Calculated properties

- hexagonal Ag2 Na1 in P6/mmm, Cd atom occupying an Ag lattice site (Cd_Ag), 1/18 substitution: r2SCAN DOS near EF (about ±0.4 eV) 0.261 states/eV per atom
- tetragonal C1 N1 Ti2 in I4₁/amd: PBEsol DOS near EF (about ±0.4 eV) 0.300 states/eV per atom
- monoclinic Nb6C5 in C2/m: PBE DOS near EF (about ±0.4 eV) 0.336 states/eV per atom
- trigonal Mo3 Nb1 Se5 Te3 in P3m1, As atom occupying a Se lattice site (As_Se) (site 4 of 5), doped with 20% arsenic: LDA (remark: doubtful) DOS near EF (about ±0.4 eV) 0.458 states/eV per atom
- tetragonal As1 Cu1 P1 Y1 in P4/nmm, Zr atom occupying an Y lattice site (Zr_Y), 1/8 substitution: LDA DOS near EF (about ±0.4 eV) 0.186 states/eV per atom
- monoclinic Co1 Fe2 Mn1 in P2/m: PBE DOS near EF (about ±0.4 eV) 1.185 states/eV per atom, spin polarization ratio near the Fermi energy 23.05 %, max. atomic spin moment ms 2.299 μB
- tetragonal Al8 Fe4 Y1 in I4/mmm: PBE DOS near EF (about ±0.4 eV) 0.561 states/eV per atom, spin polarization ratio near the Fermi energy -29.49 %, max. atomic spin moment ms 1.443 μB
- tetragonal Cd6 Sb1 Sn1 in P4/mmm, Pb atom occupying a Cd lattice site (Pb_Cd) (next to 8 Cd and 2 Sb), doped with 16.7% lead: PBE DOS near EF (about ±0.4 eV) 0.430 states/eV per atom